Simulation summary

In the lab, GaAs (F-43m) shows a bulk modulus of 75.2 GPa (300 K). r2SCAN predicts that wurtzite GaAs has a bulk modulus of 72 GPa.

PET-OMAD-S (machine-learned potential) gives BaPb2 [P-3m1] a bulk modulus of 29 GPa.

EAM (force field) predicts that CoCuPtAl₂ [Pmn2₁] (2/2 superlattice) (remark: doubtful: it relaxed to a cell whose proportions differ from the given one's by over 8%) has a bulk modulus of 115 GPa.

CHGNet 0.3.0 (machine-learned potential) gives Sc₂VPO₈ [P2/c] (2/2 superlattice) a bulk modulus of 151 GPa.

PBEsol predicts that Cr₃Mo₃Ge₂ [R32] (1/1 superlattice) has a bulk modulus of 251 GPa.

PET-MAD-S 1.6 (machine-learned potential) predicts that AgCu3Au3In [P3m1] (2 + 2 superlattice) has a bulk modulus of 106 GPa.

SevenNet-0 (machine-learned potential) predicts that Nb2ZrTiSi4 [Pm] has a bulk modulus of 147 GPa.

EAM (force field) predicts that Co₆NiPt [P4/mmm] (1/1 superlattice) has a bulk modulus of 181 GPa.

r2SCAN predicts that BaSrCaMg [P4mm] (1 + 1 superlattice) has a bulk modulus of 15 GPa.

MACE-MPA-0 (machine-learned potential) gives ordered BaTa₀.₅Nb₀.₅O₃ [P4/mmm] (1/1 superlattice) a bulk modulus of 157 GPa.

PET-MAD-S 1.6 (machine-learned potential) predicts that MgHfZrPd [P4mm] has a bulk modulus of 81 GPa.

MACE-MPA-0 (machine-learned potential) predicts that ordered AgCdIn₀.₅Ga₀.₅ [Pm] has a bulk modulus of 50 GPa.